Calculated properties

HSEsol gives MnCr2Te4 (P-1) a net moment of 0.00 μB per atom.
PBEsol predicts that MgTiFe4 (F-43m) (remark: doubtful) has a bulk modulus of 165 GPa.
LDA gives LaNi4Ag (F-43m) a density of states within about 0.2 eV of the Fermi level of 1.081 states/eV per atom.
PET-OMAD-S+D3(BJ) (machine-learned potential) gives MgCd3SeTe3 (P3m1) a volume of 31.3 Å³ per atom.
PET-OMat-S (machine-learned potential) gives CuHf2Bi3 (P-4m2) (remark: without LO-TO splitting) a top optical phonon of 135 cm⁻¹.
PET-OMAD-S (machine-learned potential) gives Y4Cu4O4SSe3 (P4mm) an elastic constant C44 of 29.74 GPa, a Poisson's ratio (Hill average) of 0.300, a longitudinal speed of sound in a polycrystal of 4.747 km/s, a transverse speed of sound in a polycrystal of 2.536 km/s and an elastic Debye temperature of 338.1 K.
r2SCAN predicts that Cd3Zn3S2Se4 (Cm) has a hole mass (harmonic mean over directions) of 0.359 m_e.
HSE06 predicts that Cu2Sn2As3Sb (C2) has a theoretical band gap of 0.00 eV.
SevenNet-l3i5 (machine-learned potential) predicts that Ta4WRu3 (I4/mmm) has a lowest optical phonon at the zone centre (negative if imaginary) of 28.17 cm⁻¹.
PBEsol gives Nb5W3 (R32) a volume of 17.2 Å³ per atom.
PBEsol gives In7As2Sb5 (R3m) a volume of 32.8 Å³ per atom.
PBEsol predicts that ZnSnO3 (Amm2) (remark: without LO-TO splitting) has a top optical phonon of 720 cm⁻¹.